bare Co(0001), surface Co atom (bonded to 9 Co, and to 2 C of the adsorbate; 0.2 Å above the adsorbate-free surface's top heavy atom) beside the adsorbed product of the step ZnEt* → Zn* + Et* (earlier: ZnEt2 dissociates at its bond to Et), coverage 1.19 per nm²
functional: PBEsol ΔSCF on r²SCAN+rVV10 geometries
remark: its lab check passed, but had no case like this; its calibration, in a metal, may not carry over; the product may have lower forms; about the mean of a spin-split line
core-level Co 2p3/2 binding energy (from the Fermi level, calibrated to one measured line): 778.21 eV